Simulation summary

* ordered Sc0.5Ga0.5N [P4/mmm]: PBEsol (remark: doubtful: it includes the strain energy of another functional's geometry) ΔH_mix relative to ScN (Fm-3m) and GaN (Fm-3m) 94.85 meV per atom
* ordered Sc0.75Ga0.25N [Pm-3m]: SevenNet-l3i5 (machine-learned potential) ΔH_mix relative to ScN (Fm-3m) and GaN (Fm-3m) 13.38 meV per atom